First-principles data

| Formula | Symmetry | Case | Method | Remark | Result |
|---|---|---|---|---|---|
| N2O* dissociating to N2* + O* on Ir(111) at 2.5 Me-amd/nm² | - | 1.61 nm² cell, Me-amd: N,N'-dimethylacetamidinate | rev-vdW-DF2 | not checked against measurements | reaction energy (each species adsorbed separately) -1.85 eV |
| Si3H8 on Si-terminated TaSi2(10-12) with a preadsorbed N(CH3)2 density of 3.9 × 10¹⁴ cm⁻² | - | 1.53 nm² cell | r2SCAN+rVV10//rev-vdW-DF2 | the same calculation in rev-vdW-DF2 missed its lab check on clean surfaces; an adsorbed state may be short-lived; it may split as it lands; it binds differently on the clean surface | change in adsorption energy from the clean surface (positive if weaker) 0.78 eV |
| InGaZnO4 | P2/m | Mg on Zn's site next to W on In's site, Ga and Zn ordered in rows, charge +2, spin 1/2, on the In site with 6 O at a mean 2.19 Å, about C1 symmetry, nucleus: In with 6 O at 2.13 to 2.31 Å, 3.33 Å from the atom with the most spin | DD-PBE0 on HSE06 geometries | sensitive to the k-mesh; the isotropic part lacks core polarization | isotropic ¹¹⁵In hyperfine coupling a 38.3 MHz; axial ¹¹⁵In hyperfine coupling b (A∥ = a + 2b) 0.63 MHz |
| Ru(EtCp)2 adsorbed on bare TiN(111), ending in Ti | - | coverage 0.68 per nm², reacted: split into RuC14H16 (on Ti) and 2 × H (on Ti), 3 Ru-C and 3 C-H bonds opened and 1 Ru-H bond formed | r2SCAN+rVV10 | this method missed its lab check; the slab's magnetism is unchecked; the slab's magnetism is probably much exaggerated; other products may be lower | reactive adsorption energy from the gas (negative if exothermic) -7.19 eV |
| molybdenum (Mo) | Im-3m | ordered alloy with gold at a site fraction x = 1/16 on the molybdenum sublattice, neutral Mo15Au cell of symmetry Pm-3m, in tension along [100], other stresses relaxed | DFT-PBEsol | - | true tensile stress (at 1% tensile strain) 2.94 GPa; true tensile stress (at 2.5% tensile strain) 7.00 GPa; true tensile stress (at 5% tensile strain) 12.9 GPa; true tensile stress (at 7.5% tensile strain) 17.4 GPa; true tensile stress (at 8.8% tensile strain) 19.0 GPa; true tensile stress (at 10% tensile strain) 20.0 GPa |
| Sc:HfO2 in the antipolar Pbca phase, 6.25 cation% Sc, with compensating V_O on 1.56% of O sites | - | clamped to the polar phase's (111) plane at +2% biaxial strain, in its own lowest orientation, one quasi-random Hf30Sc2O63 cell | DFT (LDA) | not checked against measurements | shortest edge of the pseudocubic cell 5.005 Å; middle edge of the pseudocubic cell 5.041 Å; longest edge of the pseudocubic cell 5.223 Å |
| amorphous In-Ga-Zn oxide (In:Ga:Zn = 3:2:1) | - | Ga atom (bonded to 4 O; 3.55 Å from the defect) at an O vacancy holding one H (charge -1; as H on metal; the missing O was bonded to 1 In and 2 Ga; nearest metals Ga at 1.8 Å, In at 2.4 Å, Ga at 2.8 Å, In at 3.4 Å and Ga at 3.5 Å) | DFT-r2SCAN | such values missed their lab check; a learned potential made the glass; it may ionize in a larger cell; metals trap two of the electrons, and in HSE06 such forms are almost never as stable as charge +1 | quadrupole coupling C_Q of ⁷¹Ga 17.7 MHz; field-gradient asymmetry η 0.48 |
| freestanding (001)-oriented antipolar Pbca HfO2 thin film with a thickness of 6 cation layers | - | indexed on a 10.0 × 5.2 × 5.0 Å cell, bare, doped with 2 Al for Hf and 1 O vacancy per 52 Å² cell, dopants in the outermost cation layer | r2SCAN+rVV10 | this method missed its lab check; the doped film is only metastable with the dopants in the middle | segregation energy from the film's middle (negative if favorable) -1.437 eV per Al |